Task: estimate the harmonic transition-state theory on r2SCAN+rVV10//rev-vdW-DF2 result for HCOOH* → CHOH* + O* on Ru(0001) with 1.9 nm⁻² of preadsorbed 1,3-cyclohexadiene (1.59 nm² cell, chd: 1,3-cyclohexadiene) (remark: the same calculation in rev-vdW-DF2 missed its lab check on clean surfaces' barriers; any barrier to entering the layer is left out).
Answer: log10 of the probability of reaction per impinging gas molecule at 300 °C, provided the layer does not block it -2.7

Q: What does harmonic transition-state theory on optB88-vdW//rev-vdW-DF2 give for the reaction N2H4* → 2 NH2* on Mo(110) precovered with 2.3 (EtCp) per nm² (A = 1.75 nm²) (remark: the same calculation in rev-vdW-DF2 missed its lab check on clean surfaces' barriers; any barrier to entering the layer is left out)?
A: The log10 of the probability of reaction per impinging gas molecule at 300 °C, provided the layer does not block it is 0.0.

Q: What does harmonic transition-state theory on optB88-vdW//rev-vdW-DF2 give for the Ir(hfac)(CO)2* → Ir(CF3C(O)CC(CF3)O)(CO)2* + H* step on an iridium(111) surface precovered with 5.6 NH per nm² (1.61 nm² cell, hfac: hexafluoroacetylacetonate) (remark: the same calculation in rev-vdW-DF2 missed its lab check on clean surfaces' barriers; the layer has a lower arrangement that the search missed; the barrier may be too high, as the path starts above the reactants' lowest state; counts from the reactant's rearranged layer; the top may be too high, as its layer is in a higher form than the reactant's; the search may have missed a lower arrangement of the layer; may be too fast, as any rise to the separated fragments isn't counted)?
A: The log10 of the probability of reaction per impinging gas molecule at 300 °C, provided the layer does not block it is 0.0.

Q: What does harmonic transition-state theory on optB88-vdW//rev-vdW-DF2 give for the reaction HI* → H* + I* on Rh(111) precovered with 1.3 hfac per nm² (1.57 nm² cell, hfac: hexafluoroacetylacetonate) (remark: the same calculation in rev-vdW-DF2 missed its lab check on clean surfaces' barriers; any barrier to entering the layer is left out; the saddle is mainly another motion than the bond's breaking)?
A: The log10 of the probability of reaction per impinging gas molecule at 300 °C, provided the layer does not block it is 0.0.